{"compound": "the reaction CH3NCCH2* + O* → CH3NCCH* + OH* on Ru(10-11)", "method": "r²SCAN+rVV10//rev-vdW-DF2", "remark": "the same calculation in rev-vdW-DF2 missed its lab check", "activation barrier from the separately adsorbed reactants [eV]": 1.59}
{"compound": "gas-phase dissociation PH2Ph → PH2 + Ph", "method": "CCSD(T)//ωB97X-D3(BJ)", "remark": "not checked against measurements", "bond dissociation energy at 0 K [eV]": 3.50}
{"compound": "bare β-Ga2O3(010)", "system": "C atom (in C5H7O2; bonded to O and 2 C; one of 2 alike) of reacted acetylacetone (enol) (split into C5H7O2 (on Ga) and H (on O)), coverage 0.73 per nm²", "method": "r²SCAN ΔSCF on r²SCAN+rVV10 geometries", "remark": "not checked against measurements; the surface is metastable, as it has a lower form; other products may be lower", "initial-state part of the C 1s shift (relative to C bonded to O and 2 C in gaseous Hacac, 1.31, 1.38 and 1.49 Å from its heavy neighbours) [eV]": 1.72}
{"compound": "the gas-phase dissociation InMeEt⁻ → InEt⁻ + CH3", "method": "ωB97M-V//ωB97X-D3(BJ)", "remark": "not checked against measurements", "dissociation energy at 0 K [eV]": 2.26}
{"compound": "gas-phase ion-pair formation e⁻ + MoCpBr → MoCp⁺ + Br⁻ + e⁻", "method": "ωB97M-V//ωB97X-D3(BJ)", "remark": "not checked against measurements", "thermochemical threshold energy at 0 K [eV]": 7.13}
{"compound": "low-density amorphous InGaZnO4 (4.75 g/cm³)", "system": "Ga atom (bonded to 4 O; 3.04 Å from the defect) at interstitial H (charge -1; as a hydroxyl; nearest metals In at 2.6 Å, Zn at 2.7 Å, In at 2.7 Å, Ga at 3.0 Å and Ga at 3.1 Å)", "method": "HSE06 on r²SCAN geometries", "remark": "such values missed their lab check; a learned potential made the glass; metals trap two of the electrons, and in HSE06 such forms are almost never as stable as charge +1; the sign means little, as η is near 1", "quadrupole coupling C_Q of ⁷¹Ga [MHz]": 9.3}
{"compound": "seventh transition state in the aqueous cleavage of the Si-N bond of SiF3-NHSiH3 (a cluster model of silicon nitride) by water (helped by H2PO4⁻)", "system": "3 further explicit waters, etchant at 1 mol/L, associative path; at this point: H transfer", "method": "B3LYP-D4/C-PCM", "Si-N distance (bond to the leaving group) [Å]": 1.984, "magnitude of the imaginary frequency [cm-1]": 567}
{"compound": "amorphous In-Ga oxide (In:Ga = 1:2)", "system": "In atom (with a share of the trapped electrons; neighbours O at 2.07, 2.13, 2.18 and 2.37 Å; nearest metal In at 2.88 Å; 2.19 Å from the defect) at an O vacancy holding one H (charge -1; as H on metal; the missing O was bonded to 4 In; nearest metals In at 2.0 Å, In at 2.1 Å, In at 2.2 Å, In at 2.8 Å and Ga at 3.3 Å)", "method": "DFT-r2SCAN", "remark": "a learned potential made the glass; metals trap two of the electrons, and in HSE06 such forms are almost never as stable as charge +1", "gain of s electrons in the atom's sphere (relative to the same atom without the defect)": 0.08}